Simulation summary

compound & space group & case & functional & remark & hole effective mass m_h* harmonically averaged over directions [m0] \\
\hline
At3 P1 & #148 & +1.5% (0001) biaxial strain, out-of-plane dimension fixed & rev-vdW-DF2 & - & 0.756 \\
ordered Mg₀.₅Hg₀.₅Te & #31 & uniaxial strain ε = -0.75% along [010] & vdW-DF2 & - & 0.400 \\
CaK2Se2 & P-3m1 & +1.6% biaxial strain in the (10-10) plane, other dimensions held & GLLB-SC & doubtful & 3.179 \\
stannic sulfide & #14 & - & DFT (r2SCAN) & - & 0.786 \\